First-principles data

Q: What does PBEsol give for rhombohedral Pt3C (platinum carbide) (R-3c, no. 167)?
A: The highest zone-centre vibration of the computed cell is 531.1 cm⁻¹.

Q: What does r2SCAN give for CdZn2S2Se (Imm2)?
A: The highest zone-centre vibration of the computed cell is 312.5 cm⁻¹.

Q: What does PET-OMat-S (machine-learned potential) give for Sc2Rh2TeS (P-4m2)?
A: The highest zone-centre vibration of the computed cell is 275.6 cm⁻¹ and the energy of mixing from ScRhTe and ScRhS in the F-43m structure is 41.08 meV/atom.

Task: estimate the r2SCAN+D3(BJ) result for scheelite-type VYO4.
Answer: highest zone-centre vibration of the computed cell 852.6 cm⁻¹

Q: What does PBEsol give for cubic MgBe3Te4 (magnesium beryllium telluride) (P-43m, no. 215)?
A: The highest zone-centre vibration of the computed cell is 482.4 cm⁻¹ and the energy of mixing from BeTe and MgTe in the F-43m structure is 68.11 meV/atom.

Q: What does PET-MAD-S 1.6 (machine-learned potential) give for orthorhombic HfTi3N2 (hafnium titanium nitride) (Imma, no. 74)?
A: The highest zone-centre vibration of the computed cell is 627.1 cm⁻¹ and the energy of mixing from Ti2N and Hf2N in the P42/mnm structure is 31.89 meV/atom.

Q: What does PBEsol give for monoclinic RbIF2 (C2/m, no. 12)?
A: The highest zone-centre vibration of the computed cell is 442.2 cm⁻¹.

Q: What does HSE06 give for TaV3O10 (P1)?
A: The highest zone-centre vibration of the computed cell is 1052 cm⁻¹ and the energy of mixing from Ta2O5 and V2O5 in the C2/c structure is 2.662 meV/atom.

Q: What does MACE-MPA-0 (machine-learned potential) give for orthorhombic VCrB4 (vanadium chromium boride) (Pmmm, no. 47)?
A: The highest zone-centre vibration of the computed cell is 957.5 cm⁻¹ and the energy of mixing from VB2 and CrB2 in the P6/mmm structure is -19.56 meV/atom.

Task: estimate the PBEsol result for tetragonal CsFrAt2 (P4/mmm, no. 123).
Answer: highest zone-centre vibration of the computed cell 54.56 cm⁻¹ and energy of mixing from FrAt and CsAt in the Pm-3m structure 0.908 meV/atom

Q: What does SG4 give for MgHg3Te4 (P-43m)?
A: The highest zone-centre vibration of the computed cell is 243.2 cm⁻¹ and the energy of mixing from HgTe and MgTe in the F-43m structure is 12.53 meV/atom.

Q: What does HSE06 give for monoclinic SnGa3AlAs2Se (Cm, no. 8)?
A: The highest zone-centre vibration of the computed cell is 350.2 cm⁻¹ and the energy of mixing from Ga4SnAs2Se and Al4SnAs2Se in the I-42m structure is -0.564 meV/atom.

Q: What does r2SCAN give for CuAgAl2O4 (P-6m2) (1 + 1 superlattice)?
A: The highest zone-centre vibration of the computed cell is 835.4 cm⁻¹.

Q: What does PBEsol give for anatase-type ZrO2 (I41/amd)?
A: The highest zone-centre vibration of the computed cell is 778.2 cm⁻¹.

Q: What does HSE06 give for trigonal Fe-Pd-Al compound FePd2Al3 (P-3m1, no. 164) (remark: not the ground state; doubtful)?
A: The highest zone-centre vibration of the computed cell is 297.3 cm⁻¹ and the energy of mixing from FeAl and PdAl in the Pm-3m structure is -36.22 meV/atom.

Task: estimate the SevenNet-0 (machine-learned potential) result for orthorhombic Nb2CoNi3Si4 (niobium cobalt nickel silicide) (C222, no. 21).
Answer: highest zone-centre vibration of the computed cell 523.0 cm⁻¹ and energy of mixing from NbNi2Si2 and NbCo2Si2 in the I4/mmm structure 5.987 meV/atom

Q: What does PET-OMat-S (machine-learned potential) give for CaMgW2O8 (I-4)?
A: The highest zone-centre vibration of the computed cell is 847.5 cm⁻¹.

Q: What does r2SCAN give for monoclinic Ca2BaI2Br4 (C2, no. 5)?
A: The highest zone-centre vibration of the computed cell is 206.6 cm⁻¹ and the energy of mixing from BaCa2Br6 and BaCa2I6 in the P-31m structure is -0.944 meV/atom.

Q: What does PET-OMAD-S (machine-learned potential) give for Cs2PbSb2 (Ibam)?
A: The highest zone-centre vibration of the computed cell is 147.3 cm⁻¹.

Task: estimate the PET-OMat-S (machine-learned potential) result for orthorhombic LaRuSi3 (lanthanum ruthenium silicide) (Fmm2, no. 42).
Answer: highest zone-centre vibration of the computed cell 399.3 cm⁻¹

Q: What does rVV10 give for PoTeCl2 (C2/m)?
A: The highest zone-centre vibration of the computed cell is 262.3 cm⁻¹ and the energy of mixing from PoCl and TeCl in the C2/m structure is -6.748 meV/atom.

Q: What does PBEsol give for monoclinic KLiCu2Se2 (potassium lithium copper selenide) (C2/m, no. 12)?
A: The highest zone-centre vibration of the computed cell is 349.2 cm⁻¹.

Q: What does r2SCAN give for monoclinic Mg2Ca2Si3Ge3 (Pm, no. 6)?
A: The highest zone-centre vibration of the computed cell is 392.2 cm⁻¹ and the energy of mixing from CaMgSi3 and CaMgGe3 in the Pmn21 structure is -32.60 meV/atom.

Task: estimate the PBEsol result for MgZn3Se2Te2 (C2).
Answer: highest zone-centre vibration of the computed cell 289.1 cm⁻¹, energy of mixing from Zn2SeTe and Mg2SeTe in the I-42d structure 10.69 meV/atom and hole mass (harmonic mean over directions) 0.274 m_e